{"formula": "Ca2Ir2B", "sg": "Immm, #71", "xc": "r²SCAN", "absorptive part of the interband relative permittivity at 0.5 eV": 44, "absorptive part of the interband relative permittivity at 0.75 eV": 19, "absorptive part of the interband relative permittivity at 1 eV": 16, "absorptive part of the interband relative permittivity at 1.25 eV": 12, "absorptive part of the interband relative permittivity at 1.5 eV": 9.9, "absorptive part of the interband relative permittivity at 2 eV": 11}
{"formula": "V2WRu3", "sg": "P4/mmm", "xc": "r²SCAN", "mean Bader effective charge QB of V [e]": 1.13, "mean Bader effective charge QB of W [e]": 0.59, "mean Bader effective charge QB of Ru [e]": -0.95}